We ran r²SCAN+U shifted to the HSE06 gap on Fr2LiCoF6 (space group C2/m) and found that its refractive index at long wavelengths is 1.59, its electronic permittivity is 2.51, its refractive index at 589 nm is 1.60, its birefringence at long wavelengths is 0.032, its birefringence at 589 nm is 0.036 and its Abbe number is 46. We ran r²SCAN+U shifted to the HSE06 gap on CaLaMnNbO6 (space group Pc) and found that its refractive index at long wavelengths is 2.13, its electronic permittivity is 4.54, its refractive index at 589 nm is 2.20, its birefringence at long wavelengths is 0.025, its birefringence at 589 nm is 0.029 and its Abbe number is 21. When AlCuNaF6 (space group No. 163) is calculated with r²SCAN shifted to the HSE06 gap, the refractive index at long wavelengths is 1.38, the electronic permittivity is 1.91, the refractive index at 589 nm is 1.39, the birefringence at long wavelengths is 0.047, the birefringence at 589 nm is 0.050 and the Abbe number is 94. When Pb2RbCsF6 (space group No. 38) is calculated with r²SCAN shifted to the HSE06 gap, the refractive index at long wavelengths is 1.65, the electronic permittivity is 2.74, the refractive index at 589 nm is 1.68, the birefringence at long wavelengths is 0.017, the birefringence at 589 nm is 0.021 and the Abbe number is 31. We ran r²SCAN+rVV10 shifted to the HSE06 gap on ZrHgSe2 (space group No. 166) and found that its refractive index at long wavelengths is 3.65, its electronic permittivity is 13.3, its refractive index at 589 nm is 4.19, its birefringence at long wavelengths is 0.141, its birefringence at 589 nm is 1.836 and its onset of direct absorption at 1 per μm is 0.58 eV. When YPSe2S2 (space group No. 2) is calculated with r²SCAN+rVV10 shifted to the HSE06 gap, the refractive index at long wavelengths is 2.41, the electronic permittivity is 5.79, the refractive index at 589 nm is 2.56, the birefringence at long wavelengths is 0.201, the birefringence at 589 nm is 0.230 and the onset of direct absorption at 1 per μm is 2.45 eV. When C18H32Cl2CoN12O4 (space group P-1) is calculated with r²SCAN+rVV10 shifted to the HSE06 gap, the refractive index at long wavelengths is 1.59, the electronic permittivity is 2.51, the refractive index at 589 nm is 1.60, the birefringence at long wavelengths is 0.030, the birefringence at 589 nm is 0.032 and the Abbe number is 60. We ran r²SCAN shifted to the HSE06 gap on PbK6F8 (space group No. 148) and found that its refractive index at long wavelengths is 1.49, its electronic permittivity is 2.23, its refractive index at 589 nm is 1.51, its birefringence at long wavelengths is 0.002, its birefringence at 589 nm is 0.002 and its Abbe number is 51. When Rb3Tl3HgCl8 (space group R-3m) is calculated with r²SCAN+rVV10 shifted to the HSE06 gap, the refractive index at long wavelengths is 1.77, the electronic permittivity is 3.13, the refractive index at 589 nm is 1.81, the birefringence at long wavelengths is 0.022, the birefringence at 589 nm is 0.027 and the Abbe number is 25. When Cs4CaNp3O12 (space group Im-3m) is calculated with r²SCAN shifted to the HSE06 gap, the refractive index at long wavelengths is 2.10, the electronic permittivity is 4.41, the refractive index at 589 nm is 2.18, the Abbe number is 18, the onset of direct absorption at 1 per μm is 3.71 eV and the calculated onset above band gap is 0.44 eV. We ran r²SCAN shifted to the HSE06 gap on Mg2Ga3CrS8 (space group R-3m) and found that its refractive index at long wavelengths is 2.52, its electronic permittivity is 6.36, its refractive index at 589 nm is 2.69, its birefringence at long wavelengths is 0.055, its birefringence at 589 nm is 0.080 and its onset of direct absorption at 1 per μm is 2.94 eV. When Cd2Sb2O7 (space group Fd-3m) is calculated with r²SCAN shifted to the HSE06 gap, the refractive index at long wavelengths is 1.98, the electronic permittivity is 3.91, the refractive index at 589 nm is 2.03, the onset of direct absorption at 1 per μm is 3.22 eV, the calculated onset above band gap is 0.96 eV and the onset of direct absorption at 10 per μm is 4.72 eV. When GaZnBaF7 (space group No. 14) is calculated with r²SCAN shifted to the HSE06 gap, the refractive index at long wavelengths is 1.51, the electronic permittivity is 2.27, the refractive index at 589 nm is 1.51, the birefringence at long wavelengths is 0.012, the birefringence at 589 nm is 0.012 and the Abbe number is 100. Measurements on Y4GeO8 (phase not stated) find a refractive index of 1.887. When Y4GeO8 (space group Pnma) is calculated with r²SCAN shifted to the HSE06 gap, the refractive index at long wavelengths is 1.89, the electronic permittivity is 3.59, the refractive index at 589 nm is 1.92, the birefringence at long wavelengths is 0.048, the birefringence at 589 nm is 0.051 and the Abbe number is 47. When Sr2CaAlO4F (space group Fmmm) is calculated with r²SCAN shifted to the HSE06 gap, the refractive index at long wavelengths is 1.75, the electronic permittivity is 3.07, the refractive index at 589 nm is 1.77, the birefringence at long wavelengths is 0.008, the birefringence at 589 nm is 0.009 and the Abbe number is 55. We ran r²SCAN shifted to the HSE06 gap on HgTl2F4 (space group No. 65) and found that its refractive index at long wavelengths is 1.78, its electronic permittivity is 3.17, its refractive index at 589 nm is 1.84, its birefringence at long wavelengths is 0.068, its birefringence at 589 nm is 0.082 and its Abbe number is 19.